DFT results

Hf3Mo2C3N2 [I4/mmm]
functional: PBEsol+DMFT
largest screened d-shell local moment in the paramagnetic phase: 0.123 μ_B
maximum instantaneous local moment of a d shell: 1.745 μ_B
ratio of the quasiparticle effective mass to the band mass: 1.095